First-principles data

According to RPBE//rev-vdW-DF2, the reaction Al(C2H5)3(g) + 1/2 [NiCl2]2(g) → Ni(s) + Al(C2H5)Cl2(g) + C2H4(g) + C2H6(g) (remark: this method missed its lab check, putting depositions too far uphill) has an electronic reaction energy of -2.83 eV, a reaction free energy with each gas at 1 bar (200 °C) of -3.66 eV, a reaction free energy with each gas at 1 bar (300 °C) of -3.82 eV and a reaction free energy with each gas at 1 bar (400 °C) of -3.97 eV.